Simulation summary

| Formula | Symmetry | Method | Tuned fraction of short-range exact exchange [%] | Spread of the Wannier function used for tuning [Å²] |
|---|---|---|---|---|
| Sn3Zn4CdHg3PbO16 | No. 1 | an optimally tuned hybrid (PBE-based) | 24.5 | 1.01 |
| In2ZnMgN2S2 | No. 29 | an optimally tuned hybrid (PBE-based) | 34.5 | 1.87 |
| Cd2Sr2SbAsF2 | No. 51 | an optimally tuned hybrid (PBE-based) | 24.5 | 4.32 |
| NH4NaLi2Lu3Be2F17 | No. 146 | an optimally tuned hybrid (PBE-based) | 47.1 | 0.61 |